Simulation summary

oxygen-vacancy–hydrogen complex near the interface of an amorphous HfO₂ film on amorphous SiO₂, 5.5 Å into the amorphous HfO2 from interface 1
functional: r2SCAN
remark: one site in one model; shallow levels aren't counted; the passivant doesn't stay bonded at the defect
stable charge with the Fermi level at the VBM of amorphous HfO2: 3 e
stable charge with the Fermi level at the CBM of amorphous HfO2: 1 e